Simulation summary

Q: What does optB88-vdW//r²SCAN+rVV10 give for the reaction Ru(tmm)(CO)3 → Ru(tmm)(CO)2* + CO* (Ru(tmm)(CO)3 = tricarbonyl(trimethylenemethane)ruthenium) at a full inhibitor layer of (3-aminopropyl)triethoxysilane (bound by APTES → SiC9H22NO3* + ½ H2; 1.3 per nm²) on clean (0001) facet of Ru (A = 1.57 nm² per cell) (remark: not checked against measurements; the inhibitors move aside, over an unknown barrier; the top may be a constrained point on the way into the layer)?
A: The transition-state energy (relative to the separated reactants) is -0.27 eV and the shift of the transition-state energy by the inhibitor (inhibited less uninhibited surface, each at its best site) is 2.88 eV.

Q: What does optB88-vdW//r²SCAN+rVV10 give for the reaction [C8H18O3P]* + MoCl5 → Cl* + [C8H18O3P]MoCl4* at a full inhibitor layer of octylphosphonic acid (bound by OctPO3H2 → PC8H18O3* + ½ H2; 5.4 per nm²), less one molecule per cell, on clean (110) facet of W (A = 1.48 nm² per cell) (remark: not checked against measurements; from a constrained structure, not a true saddle; the reference layer relaxed to a lower form)?
A: The transition-state energy (relative to the separated reactants) is -1.60 eV.

Task: estimate the r²SCAN+rVV10 result for the reaction Ru(EtCp)* + H2 → RuH(EtCp)* + H* (with that H on an atom that held the fragment) on amorphous Al2O3 with 7.2 OH per nm², carrying the product of O-H* + Ru(EtCp)(dmpd) → O-Ru(EtCp)* + Hdmpd (1.11 nm² cell) (remark: not checked against measurements; one patch of a glass that a learned potential made; the slab has a lower form).
Answer: transition-state energy (relative to the separated reactants) 0.61 eV and reaction energy (from the separated reactants to the adsorbed products) 0.09 eV

Task: estimate the ωB97M-V//r²SCAN+rVV10 result for the reaction [C8H17S]* + HfCp(NMe2)3 → NMe2* + [C8H17S]Hf(C5H5)(NMe2)2 (HfCp(NMe2)3 = (cyclopentadienyl)tris(dimethylamido)hafnium) at a full inhibitor layer of 1-octanethiol (bound by OctSH + OH* → C8H17S* + H2O; 4.2 per nm²), less one molecule per cell, on a-HfO2 slab with 6.7 surface OH per nm² (A = 1.19 nm² per cell) (remark: not checked against measurements; from a constrained structure, not a true saddle; one patch of a glass that a learned potential made).
Answer: transition-state energy (relative to the separated reactants) -0.02 eV and activation barrier (from the adsorbed state) 1.08 eV

Q: What does optB88-vdW//r²SCAN+rVV10 give for the reaction Ru(chd)(CO)3 → Ru(chd)(CO)2* + CO* (Ru(chd)(CO)3 = tricarbonyl(1,3-cyclohexadiene)ruthenium) at a full inhibitor layer of acetic acid (bound by AcOH → C2H3O2* + ½ H2; 6.7 per nm²), less one molecule per cell, on clean (111) facet of Cu (A = 1.48 nm² per cell) (remark: not checked against measurements; an unconfirmed saddle)?
A: The transition-state energy (relative to the separated reactants) is 0.89 eV, the activation barrier (from the adsorbed state) is 1.68 eV and the shift of the transition-state energy by the inhibitor (inhibited less uninhibited surface, each at its best site) is 1.38 eV.

Q: What does r²SCAN+rVV10 give for the reaction [C5H7O2]* + Zr(NMe2)4 → NMe2* + [C5H7O2]Zr(NMe2)3* (Zr(NMe2)4 = tetrakis(dimethylamido)zirconium) at a full inhibitor layer of acetylacetone (enol) (bound by Hacac → C5H7O2* + ½ H2; 3.4 per nm²), less one molecule per cell, on pristine TiN(100) (A = 1.78 nm² per cell) (remark: not checked against measurements; the top may be a constrained point on the way into the layer)?
A: The transition-state energy (relative to the separated reactants) is 0.86 eV.

Task: estimate the HSE06-D3(BJ)//r²SCAN+rVV10 result for the reaction O-[C10H23Si]* + HfCl4 → O-HfCl3* + [C10H23Si]Cl at a full inhibitor layer of (dimethylamino)dimethyl(octyl)silane (bound by SiMe2(nOct)(NMe2) + H* → SiC10H23* + C2H7N; 2.8 per nm²) on a-SiO2 slab with 4.1 surface OH per nm² (A = 1.45 nm² per cell) (remark: not checked against measurements; an unconfirmed saddle; one patch of a glass that a learned potential made; the slab has a lower form).
Answer: transition-state energy (relative to the separated reactants) 1.62 eV and activation barrier (from the adsorbed state) 2.41 eV

Q: What does r²SCAN+rVV10 give for the reaction Mo(cht)(CO)3 → Mo(cht)(CO)2* + CO* (Mo(cht)(CO)3 = tricarbonyl(cycloheptatriene)molybdenum) at a full inhibitor layer of acetic acid (bound by AcOH → C2H3O* + O* + ½ H2; 3.9 per nm²), less one molecule per cell, on clean (110) facet of Mo (A = 1.54 nm² per cell) (remark: not checked against measurements; a higher saddle may lie on the way)?
A: The transition-state energy (relative to the separated reactants) is -1.62 eV, the activation barrier (from the adsorbed state) is 0.28 eV and the shift of the transition-state energy by the inhibitor (inhibited less uninhibited surface, each at its best site) is 3.98 eV.

Q: What does rev-vdW-DF2//r²SCAN+rVV10 give for the reaction Ru(tmm)(CO)3 → Ru(tmm)(CO)2* + CO (Ru(tmm)(CO)3 = tricarbonyl(trimethylenemethane)ruthenium) at a full inhibitor layer of butanethiol (bound by BuSH + OH* → C4H9S* + H2O; 5.7 per nm²), less one molecule per cell, on wz-CoO(0001) with 5.7 bridging OH nm⁻², as a model of the native oxide on cobalt (A = 1.40 nm² per cell) (remark: not checked against measurements; a higher saddle may lie on the way; this method nearly closes the oxide's gap)?
A: The transition-state energy (relative to the separated reactants) is 3.12 eV, the activation barrier (from the adsorbed state) is 3.53 eV and the shift of the transition-state energy by the inhibitor (inhibited less uninhibited surface, each at its best site) is 2.21 eV.

Task: estimate the rev-vdW-DF2//r²SCAN+rVV10 result for the reaction O-H* + Ru(EtCp)2 → O-Ru(EtCp)* + EtCpH (Ru(EtCp)2 = bis(ethylcyclopentadienyl)ruthenium) at a full inhibitor layer of (dimethylamino)trimethylsilane (bound by SiMe3(NMe2) + H* → SiC3H9* + C2H7N; 2.5 per nm²) on a-Si2N2O surface with 1.7 NH2 nm⁻², 3.4 OH nm⁻² and 3.4 NH nm⁻² (A = 1.18 nm² per cell) (remark: not checked against measurements; from a constrained structure, not a true saddle; its edge-sharing tetrahedra may be unusually reactive; one patch of a glass that a learned potential made; the slab has a lower form).
Answer: transition-state energy (relative to the separated reactants) 4.45 eV, activation barrier (from the adsorbed state) 5.04 eV and shift of the transition-state energy by the inhibitor (inhibited less uninhibited surface, each at its best site) 3.26 eV

Q: What does ωB97M-V//r²SCAN+rVV10 give for the reaction O-H* + MoF6 → O-MoF5* + HF (with that O pulled off the surface in the product's settled form) on a-InGaZnO4 slab with 6.9 surface OH per nm² (A = 1.16 nm² per cell) (remark: r2SCAN+rVV10 missed its lab check on barriers; one patch of a glass that a learned potential made; other bonds change too; the slab has a lower form)?
A: The transition-state energy (relative to the separated reactants) is -1.15 eV.

Q: What does RPBE//r²SCAN+rVV10 give for the reaction Hf(MeCp)2Me(OMe) → Hf(MeCp)2Me* + OMe* (Hf(MeCp)2Me(OMe) = methoxo(methyl)bis(methylcyclopentadienyl)hafnium) on clean TiSi2(001) with the C54 structure (A = 1.57 nm² per cell) (remark: r2SCAN+rVV10 missed its lab check on barriers; the saddle may be that of another motion; the slab has a lower form)?
A: The transition-state energy (relative to the separated reactants) is 1.12 eV and the largest barrier from a minimum on the path itself is 0.63 eV.